First-principles data

crystal & space group & case & functional & remark & result \\
\hline
Al at the (11$\bar{2}$3)[1$\bar{1}$00] symmetric tilt grain boundary of hcp Ru & - & 0.83 nm² per solute atom & r2SCAN meta-GGA & only its sign was checked against measurements; the host has moments that may be an artifact & Δ(2γ_int) per solute atom in the Rice-Wang model, solute at its most stable site on either fracture surface (negative = embrittling) -0.62 eV; ΔW$_{sep}$ per unit area with the solute on its preferred fracture surface, at the most stable site -0.12 J m⁻² \\
3C-SiC & F$\bar{4}$3m, no. 216 & substitutional Pd on the Si site & r²SCAN with HSE06 band edges & - & most positive thermodynamically stable charge state 2 e; minimum stable charge state -1 e \\